DFT results

At the DFT (r2SCAN) level, NaPS2 [Cc] shows a density of 2.127 g/cm³, a mean distance to the nearest neighbour of 2.275 Å, a lattice constant a of 12.47 Å, a lattice constant b of 5.754 Å, a lattice constant c of 5.545 Å and a β of the conventional cell of 112.0 °.
According to PET-MAD-S 1.6+D3(BJ) (machine-learned potential), HfTi$_3$Sn$_2$C$_6$ [P3m1] has a shear modulus (Hill average) of 62.64 GPa, a Young's modulus (Hill average) of 166.0 GPa, an elastic constant C11 of 259.5 GPa, an elastic constant C12 of 126.3 GPa, an elastic constant C13 of 103.5 GPa and an elastic constant C33 of 243.7 GPa.
According to DFT (r2SCAN), B1 MgO (+2.25% [111] uniaxial strain) has an energy relative to the unstrained cell of 5.053 meV/atom and a uniaxial stress, positive in tension of 8.146 GPa.
At the rigid-ion Morse (force field) level, pyrite-type SnO$_2$ (under +2.25% shear between [110] and [001]) shows a lowest optical phonon at the zone centre (negative if imaginary) of 123.3 cm⁻¹.
At the DFT (PBEsol) level, Si3C [P-4m2] (+1.6% biaxial strain in the (001) plane) shows a lattice constant a of 3.463 Å, a lattice constant c of 4.948 Å, a density of 2.694 g/cm³, a mean distance to the nearest neighbour of 2.067 Å, a shortest distance from Si to its first shell of neighbours of 1.996 Å and a longest distance from Si to its first shell of neighbours of 2.279 Å.
According to DFT (PBEsol), CaMoN2 [P63/mmc] (remark: without LO-TO splitting) has a highest zone-center phonon of 765 cm-1.
According to optPBE-vdW, Mo$_2$P$_3$ [P-6m2] has a density of states within about 0.2 eV of the Fermi level of 0.234 states/eV per atom.
At the DFT (r2SCAN) level, NaLi$_2$Ag$_3$C$_6$ [R32] shows a hole mass (harmonic mean over directions) of 1.387 m_e, a highest zone-centre vibration of the computed cell of 2013 cm⁻¹ and an energy of mixing from LiAgC2 and NaAgC2 in the P-6m2 structure of 1.991 meV/atom.